Within r²SCAN, Ga2AlP2Sb (P3m1) is found to have a Debye temperature from elastic constants of 383.0 K.